Computed values

PBE0-D3(BJ)//ωB97X-D3(BJ) gives the gas-phase dissociative ionization e⁻ + InMe(OMe)2 → In(OMe)2 + CH3⁺ + 2 e⁻ (remark: not checked against measurements) a 0 K thermochemical threshold energy of 12.47 eV.